harmonic transition-state theory on rev-vdW-DF2 run on the reaction CHCHCCHC* → CHCCCHC* + H* on Si-terminated C49-TiSi2(021) (axes a < c < b) (remark: this method missed its lab check on barriers; the surface itself rearranges; the saddle has no imaginary mode on a rigid slab) finished: log10 of the backward rate constant in s⁻¹ (300 °C, per site at unit coverages) = 2.3
harmonic transition-state theory on rev-vdW-DF2 run on the reaction SiCl3N(C(CH3)(NCH(CH3)2))(CH(CH3)2)* → SiCl2N(C(CH3)(NCH(CH3)2))(CH(CH3)2)* + Cl* on Si-terminated NiSi2(111) (remark: this method missed its lab check on barriers; the saddle is mainly another motion than the bond's breaking) finished: log10 of the backward rate constant in s⁻¹ (300 °C, per site at unit coverages) = -3.9, log10 of the reaction probability per collision from the gas (300 °C) = -9.9
harmonic transition-state theory on optB88-vdW//rev-vdW-DF2 run on the reaction Si3H8* + Cl* → SiH3SiH2SiH2* + HCl* on Mo/Si-terminated tetragonal MoSi2(110) (remark: the same calculation in rev-vdW-DF2 missed its lab check on barriers; a bond is so stretched that an adsorbate may be little more than its pieces) finished: log10 of the backward rate constant in s⁻¹ (300 °C, per site at unit coverages) = 12.6
harmonic transition-state theory on r2SCAN+rVV10//rev-vdW-DF2 run on reaction SiH2Cl2* → SiHCl2* + H* on Si-terminated CoSi2(111) precovered with 6.3 CH2CHCH2 per nm², 1.12 nm² cell (remark: the same calculation in rev-vdW-DF2 missed its lab check on clean surfaces' barriers; the surface itself rearranges; an adsorbed state may be short-lived; the search may have missed a lower arrangement of the layer; the barrier may be too low, as DFT didn't follow the whole path; a lower path may have been missed) finished: log10 of the backward rate constant in s⁻¹ (300 °C, per site at unit coverages) = 2.2